First-principles data

DFT (PBEsol) run on PdAu4 (C2/m), +1.5% biaxial strain in the (010) plane (remark: doubtful: the k-mesh, or the interpolation on it, may be too coarse) finished: mean density of states in a window of roughly ±0.2 eV centred on EF = 0.348 states/eV per atom